Calculated properties

With r2SCAN meta-GGA, we obtain for Mg migration by the vacancy mechanism in MoC [P-6m2] (on Mo's site, paired with a vacancy of Mo) (remark: not checked against measurements) a solute–vacancy binding energy (positive = attractive) of 0.51 eV. Calculations on Ir_Mo in 2H-molybdenum(IV) telluride [P63/mmc] with HSE06 hybrid DFT yield a ZPL (h⁺ capture at q = -1) of 0.82 eV, a relaxation energy for hole capture in charge state -1 of 0.19 eV, a mean phonon energy of the q → q + 1 hole-capture transition with q = -1 of 11 meV, a lower bound to the Huang-Rhys S factor for hole capture at a centre in charge state -1 of 17.1, a classical nonradiative hole-trapping barrier (defect charge -1 before capture) of 0.50 eV and an E_em (radiative h⁺ capture, initial charge -1) of 0.62 eV. With LAK ΔSCF on r2SCAN geometries, we obtain for a Ta atom (bonded to 5 N at 2.18 to 2.34 Å; 1.9 Å from the defect's centre; 4.4 Å into the electrode from the electrode's other outer plane) at an N vacancy (4.4 Å into the electrode from the electrode's outer plane) in a stack of TaN(001)/a-SiO2/TaN(001) MIM structure with 4.0 added oxygen atoms per nm² (remark: atoms' shifts narrowly missed their lab check; one small model of the interface) a Ta 4f chemical shift relative to the same atom in the absence of the defect of -0.71 eV. Calculations on chd adsorbed on Rh(111) precovered with 2.5 Me-amd per nm² (1.57 nm² cell, Me-amd: N,N'-dimethylacetamidinate, chd: 1,3-cyclohexadiene) with RPBE//rev-vdW-DF2 (remark: the same calculation in rev-vdW-DF2 missed its lab check on clean surfaces) yield an adsorption energy ΔE_ads (exothermic negative) of 1.27 eV. With RPBE on r2SCAN geometries, we obtain for dissolved Fe in Ru-Al compound Ru2Al3 [I4/mmm] (chemical potentials bounded by the elemental phases or spontaneous vacancy formation, competing compounds not considered) (remark: the same calculation in r2SCAN missed its lab check; this route is in doubt) an activation energy for Ru-vacancy-mediated diffusion at equilibrium under Ru-rich conditions, referenced to the most stable site of 6.01 eV, a Q (V_Al mechanism, equilibrium, Ru-rich, from the most stable site) of 2.43 eV, a Q (V_Ru mechanism, equilibrium, Al-rich, from the most stable site) of 3.42 eV and an activation energy for Al-vacancy-mediated diffusion at equilibrium under Al-rich conditions, referenced to the most stable site of 5.44 eV. With transition-state theory on HSE06-D3(BJ)//r2SCAN+rVV10, we obtain for the reaction Bi (second layer) + Si (top layer) → Bi (top layer) + Si (second layer) (direct exchange between the top two layers; the two bonded atoms swap places directly, with no adatom or vacancy to help) on clean Si(001)-(2×1) under +3.0% biaxial strain (2.51 nm² surface cell) (remark: not checked against measurements; a bare dimer is flat rather than buckled in some state; its electronic state is in doubt; on this stretched face a flat dimer may be lower) a log10(k/s⁻¹) from an intermediate at 400 °C of 7.3, a log10(k/s⁻¹) from an intermediate at 600 °C of 8.6, a log10(k/s⁻¹) from an intermediate at 800 °C of 9.5 and a log10(k/s⁻¹) from an intermediate at 1000 °C of 10.0. Calculations on Zr in place of one Si atom in the top plane of the Co/Si-terminated CoSi(100) surface with rev-vdW-DF2 (remark: this method missed its lab check on pure metals; the clean slab may be magnetic) yield a substitutional energy of Zr at the Si site (μ_Zr and μ_Si from the pure solids) of 0.00 eV. With r2SCAN meta-GGA, we obtain for Sn on Si's site next to interstitial N in diamond cubic Si [Fd-3m] (net spin 0 μB at charge +1 and 1 μB at charge 0) (remark: such values missed their lab check) a structural relaxation energy of the q = +1 state from the atomic positions of the q = 0 state of 0.09 eV, a HR factor, q = +1, starting at the q = 0 geometry of 4.7, an energy of the effective phonon mode at charge +1, 1D configuration coordinate for the +1/0 transition of 20 meV, a structural relaxation energy of the q = 0 state from the atomic positions of the q = +1 state of 0.09 eV, a HR factor, q = 0, starting at the q = +1 geometry of 4.6 and an energy of the effective phonon mode at charge 0, 1D configuration coordinate for the +1/0 transition of 20 meV. Calculations on an In atom (bonded to 5 O; 3.81 Å from the defect) at interstitial H (charge -1; as a hydroxyl; nearest metals In at 2.6 Å, In at 2.6 Å, In at 2.7 Å, Ga at 3.1 Å and In at 3.1 Å) in amorphous mixed oxide of indium, gallium and zinc in the atomic proportions 4:1:1 with r2SCAN meta-GGA (remark: such values missed their lab check, which had only other elements; a learned potential made the glass; metals trap two of the electrons, and in HSE06 such forms are almost never as stable as charge +1; includes a lasting rearrangement of the glass) yield a nuclear quadrupole interaction constant C_Q(¹¹⁵In) of 290 MHz and an electric field gradient asymmetry parameter of 0.72. Calculations on a bilayer of α-In2Se3-type Al2Se3 (fourfold side down) in AbBcA BaAcB stacking (sites lettered from the bottom, anions in capitals) with r2SCAN+rVV10 (remark: rough, as the gap is nearly or fully closed) yield an interlayer gap Δz between the interfacial atomic planes of 3.343 Å, an interlayer C-mode frequency (rigid-layer approximation) of 13.2 1/cm and an interlayer breathing mode frequency in the rigid-layer approximation of 25.7 1/cm. With r2SCAN on a learned potential's geometries, we obtain for one additional F atom incorporated in an amorphous Hf41Si11N48 matrix (averaged over cells) (remark: a learned potential made the glass) an average site-to-site jump length along the minimum-barrier percolating pathway of 2.0 Å. Calculations on C on O's site next to La on Hf's site in HfZrO4 [Pc] (polar orthorhombic phase, Hf and Zr in alternate (001) planes, charge 0, spin 1/2, on the O site with 2 Hf and 2 Zr at a mean 2.19 Å, about C1 symmetry, nucleus: O with 2 Hf at 2.02 to 2.23 Å and 1 Zr at 2.14 Å, 2.83 Å from the atom with the most spin) with HSE06 hybrid DFT (remark: this charge is never the stable one) yield a N_p↑ − N_p↓ in the atom's PAW sphere of 0.015 electrons.